DFT results

r2SCAN+rVV10 run on Tl4GeS4 in #9 finished: calculated lowest direct bandgap including spin-orbit interaction = 1.90 eV
r2SCAN+rVV10 run on AcBaPSe in #160 finished: calculated lowest direct bandgap including spin-orbit interaction = 1.18 eV
r2SCAN+rVV10 run on RhIBr2 in C2/m finished: calculated lowest direct bandgap including spin-orbit interaction = 1.19 eV
r2SCAN+rVV10 run on In5Bi3S12 in #230 finished: calculated lowest direct bandgap including spin-orbit interaction = 1.71 eV